formula; symmetry; functional; E_form [eV/atom]
Zr₄GaC₂As; P6̄m2, hexagonal; DFT-r2SCAN; -0.97
HoHTe; P-6m2; DFT-r2SCAN; -1.33
YSc₂; R3̄m, rhombohedral; DFT-r2SCAN; 0.06
SrMg₂InSn; I4mm, tetragonal; DFT-r2SCAN; -0.48
Y₂Ni₃Al₉; Cmcm, orthorhombic; DFT-r2SCAN; -0.59
Ag₄Br₂Cl₂F; C2/m, monoclinic; r²SCAN+rVV10; -0.67
NaLiHfF₆; P3̄1c, trigonal; DFT-r2SCAN; -3.65
CrSeS; P6̄m2, hexagonal; r²SCAN+rVV10; -0.61
Zr₆MnIr₅; Cmmm, orthorhombic; DFT-r2SCAN; -0.74
TlCdFe2Cl8; P1; r²SCAN+U+rVV10; -1.13
Sc₉S₂; Cmc2₁, orthorhombic; DFT-r2SCAN; -0.66
RbNaNpCl₆; P3̄1c, trigonal; r²SCAN+U; -2.17
Rb₅KF₇; Cmcm, orthorhombic; DFT-r2SCAN; -2.64
TiTaSbO₆; P3̄1c, trigonal; DFT-r2SCAN; -2.62
Ca₄BiSbS; Cmcm, orthorhombic; r²SCAN+rVV10; -1.44
CsPbErCl₆; P312, trigonal; r²SCAN+rVV10; -2.20
Ag₃ScCl₆; R3̄, rhombohedral; DFT-r2SCAN; -1.35
C₁₈H₂₄CuN₂O₁₆S₂; P1̄, triclinic; r²SCAN+rVV10; -0.59
Rb₃CeF₇; Cm, monoclinic; DFT-r2SCAN; -3.50
Gd₂Co₂Hg; Cmmm, orthorhombic; DFT-r2SCAN; -0.26
VPt₂Ag; P4/mmm, tetragonal; DFT-r2SCAN; -0.41
AgAu₄Sn; C2/m, monoclinic; DFT-r2SCAN; -0.03
RbGe₂VCl₈; P1̄, triclinic; r²SCAN+U+rVV10; -1.31
Rh₂IrZn; Cm, monoclinic; DFT-r2SCAN; -0.17